Simulation summary

| compound | case | functional | remark | net growth per cycle (GPC) of W at 100 °C [atoms/nm²] | net growth per cycle (GPC) of W at 300 °C [atoms/nm²] |
|---|---|---|---|---|---|
| thermal ALD of W on W(110) from WOF4, then N2H4 | doses: 10 Pa for 2 s then 100 Pa for 10 s, with 5 s purges | a mean-field microkinetic model on r2SCAN+rVV10//rev-vdW-DF2 (worse than guessing on published processes) | this model missed its lab check; saturation is unsure, as dense layers rebuild the surface; no growth of W, with solid W2N favoured; that may be false, as this functional puts deposition too far uphill | 0.00 | 0.00 |